| Formula | Space group | Case | Functional | Remark | Result | experiment |
|---|---|---|---|---|---|---|
| gray antimony (Sb) | - | +2.4% equibiaxial strain in (0001) | DFT (LDA) | doubtful: the k-mesh, or the interpolation on it, may be too coarse | density of states within about 0.2 eV of the Fermi level 0.090 states/eV per atom | - |
| Cu3Ag3Sn2 | P4mm | -4.5% biaxial strain in the (001) plane | DFT (PBE) | - | density of states within about 0.2 eV of the Fermi level 0.282 states/eV per atom; mean in-plane stress, positive in tension -2.101 GPa | - |
| CoLa$_{2}$O$_{6}$Sn | Fm-3m | pressure: 2.5 GPa | DFT (PBE) | - | density of states within about 0.2 eV of the Fermi level 0.163 states/eV per atom; spin polarisation near the Fermi level -3.56 %; largest spin moment on one atom 0.094 μB | - |
| Mo5As4 | I4/m | +2.25% shear strain between [100] and [001] | DFT (PBEsol) | - | density of states within about 0.2 eV of the Fermi level 0.469 states/eV per atom; energy relative to the unstrained cell 2.776 meV/atom; shear stress 2.385 GPa | - |
| dimercury oxide | Pn-3m | pressure: 2 GPa | DFT (LDA) | doubtful | density of states within about 0.2 eV of the Fermi level 0.246 states/eV per atom | - |
| B2 CoAl | Pm-3m | +1% uniaxial strain along [111] | DFT (PBE) | - | density of states within about 0.2 eV of the Fermi level 0.453 states/eV per atom; mean Fermi velocity 3.052 10⁵ m/s; energy relative to the unstrained cell 1.157 meV/atom; uniaxial stress, positive in tension 3.227 GPa | - |
| iron palladium | R-3m | - | DFT (PBE) | - | density of states within about 0.2 eV of the Fermi level 0.911 states/eV per atom; mean Fermi velocity 3.727 10⁵ m/s; spin polarisation near the Fermi level -69.12 %; largest spin moment on one atom 2.918 μB | FePd (P4/mmm): ordered moment 2.9 μB (for Fe, neutron diffraction) |
| Cu$_{3}$Ni | R-3m | - | DFT (PBE) | - | density of states within about 0.2 eV of the Fermi level 0.513 states/eV per atom; mean Fermi velocity 5.426 10⁵ m/s | - |
| AuInSe2 | I4/mcm | - | DFT (PBEsol) | doubtful | density of states within about 0.2 eV of the Fermi level 0.181 states/eV per atom | - |
| CCrNbSi | R3m | pressure: 6 GPa | PW91 | - | density of states within about 0.2 eV of the Fermi level 0.871 states/eV per atom; mean Fermi velocity 2.657 10⁵ m/s; spin polarisation near the Fermi level -15.36 %; largest spin moment on one atom 0.573 μB | - |
| LaFeS3 | Pm-3m | - | AM05 | - | density of states within about 0.2 eV of the Fermi level 0.745 states/eV per atom; spin polarisation near the Fermi level -69.16 %; largest spin moment on one atom 2.204 μB | - |
| GeHf3C3Sn | P3m1 | at 6 GPa | DFT (r2SCAN) | - | density of states within about 0.2 eV of the Fermi level 0.112 states/eV per atom | - |
| Ge2Al2Te5 | P-3m1 | +1.2% biaxial strain in the (0001) plane | PW91 | doubtful | density of states within about 0.2 eV of the Fermi level 0.117 states/eV per atom | - |
| AlAsCo$_{2}$La$_{2}$ | P4mm | - | PW91 | - | density of states within about 0.2 eV of the Fermi level 0.652 states/eV per atom; spin polarisation near the Fermi level 15.59 %; largest spin moment on one atom 0.593 μB | - |
| B20 manganese silicide | - | uniaxially strained by +2.4% along [110], zero transverse strain | DFT (LDA) | - | density of states within about 0.2 eV of the Fermi level 0.681 states/eV per atom; spin polarisation near the Fermi level -40.47 %; largest spin moment on one atom 1.127 μB | unstrained MnSi (cubic B20, P213): ordered moment 0.4 μB (for Mn, helimagnetic ordered state) |
| indium mononitride | P-6m2 | - | DFT (PBEsol) | - | density of states within about 0.2 eV of the Fermi level 0.171 states/eV per atom; mean Fermi velocity 4.083 10⁵ m/s; energy relative to the wurtzite structure 535.9 meV/atom | - |
| CsCl-type LiPd | Pm-3m | - | DFT (PBE) | - | density of states within about 0.2 eV of the Fermi level 0.328 states/eV per atom; mean Fermi velocity 7.920 10⁵ m/s; shear modulus (Hill average) 29.63 GPa; Young's modulus (Hill average) 78.46 GPa; elastic constant C11 96.88 GPa; elastic constant C12 62.91 GPa | - |
| CdInLi$_{2}$ | Fm-3m | pressure: 2 GPa | DFT (r2SCAN) | - | density of states within about 0.2 eV of the Fermi level 0.255 states/eV per atom | - |
| Ga2In2PSb3 | R3m | - | DFT (PBE) | - | density of states within about 0.2 eV of the Fermi level 0.089 states/eV per atom | - |
| Se$_{4}$SnV | - | freestanding sheet, uniaxial ΔL/L$_{0}$ = -1% along the in-plane direction orthogonal to a shortest lattice vector | DFT (PBEsol) | - | density of states within about 0.2 eV of the Fermi level 0.452 states/eV per atom; energy relative to the unstrained cell 0.834 meV/atom; uniaxial stress, positive in tension -0.659 N/m | - |
| Co$_{2}$FePd | P4/mmm | constrained to the FeCo$_{2}$Ni lattice | DFT (PBEsol) | - | density of states within about 0.2 eV of the Fermi level 0.940 states/eV per atom; mean Fermi velocity 3.241 10⁵ m/s; spin polarisation near the Fermi level -38.08 %; largest spin moment on one atom 2.557 μB; Drude plasma energy (mean over directions) 6.483 eV; Drude plasma energy (in the basal plane) 6.453 eV | - |
| AuHO$_{2}$ | Pmn2$_{1}$ | pressure: 10 GPa | PBE+D3(BJ) | - | density of states within about 0.2 eV of the Fermi level 0.395 states/eV per atom | - |
| CrN$_{2}$Ti | P4/mmm | uniaxial strain ε = -2% along [001] | DFT (PBE) | - | density of states within about 0.2 eV of the Fermi level 0.344 states/eV per atom; mean Fermi velocity 5.305 10⁵ m/s; spin polarisation near the Fermi level -12.62 %; largest spin moment on one atom 2.279 μB; energy relative to the unstrained cell 7.625 meV/atom; uniaxial stress, positive in tension -12.78 GPa | - |
| CGeSi$_{2}$ | P3m1 | - | SCAN | - | density of states within about 0.2 eV of the Fermi level 0.141 states/eV per atom | - |
| Ag2HgGe | F-43m | - | revPBE | - | density of states within about 0.2 eV of the Fermi level 0.438 states/eV per atom; mean Fermi velocity 8.516 10⁵ m/s | - |
| Ca3In | Fm-3m | -2% biaxial strain in the (001) plane | DFT (PBEsol) | - | density of states within about 0.2 eV of the Fermi level 0.717 states/eV per atom; mean Fermi velocity 3.879 10⁵ m/s; energy relative to the unstrained cell 2.380 meV/atom; mean in-plane stress, positive in tension -0.557 GPa | - |
| Al$_{4}$CoNi$_{2}$Pt | P4/mmm | - | r2SCAN+rVV10 | - | density of states within about 0.2 eV of the Fermi level 0.444 states/eV per atom | - |
| CN$_{4}$Zr$_{5}$ | C2/m | +3% equibiaxial strain in (001) | LAK | - | density of states within about 0.2 eV of the Fermi level 0.296 states/eV per atom; energy relative to the unstrained cell 33.03 meV/atom; mean in-plane stress, positive in tension 13.63 GPa | - |
| Ge$_{6}$PbSi | Amm2 | uniaxially strained by +1.6% along [010], zero transverse strain | SCAN | doubtful: the k-mesh, or the interpolation on it, may be too coarse | density of states within about 0.2 eV of the Fermi level 0.083 states/eV per atom | - |
| L12 Ni3Ge | Pm-3m | - | WC | doubtful | density of states within about 0.2 eV of the Fermi level 0.489 states/eV per atom | - |
| Hf2Zr3N5 | R-3m | +3% biaxial strain in the (0001) plane, other dimensions held | DFT (PBE) | - | density of states within about 0.2 eV of the Fermi level 0.353 states/eV per atom; energy relative to the unstrained cell 36.42 meV/atom; mean in-plane stress, positive in tension 15.52 GPa | - |
| Ta2NbMoC4 | C2/m | +1.5% biaxial strain in the (100) plane | TPSS | - | density of states within about 0.2 eV of the Fermi level 0.307 states/eV per atom | - |